First-principles data

r2SCAN meta-GGA predicts that CuCoRuTa [Pmmm, orthorhombic] has an atomic volume of 13.3 Å^3/atom. r2SCAN meta-GGA gives CuPt5Co4 [P4/mmm, tetragonal] (+2% biaxial strain in the (001) plane) an atomic volume of 13.6 Å^3/atom. r2SCAN+D3(BJ) gives LaFBr2 [P63/mmc, hexagonal] an atomic volume of 26.8 Å^3/atom. GGA-PBEsol predicts that PtLaO4 [P-1, triclinic] has an atomic volume of 14.1 Å^3/atom.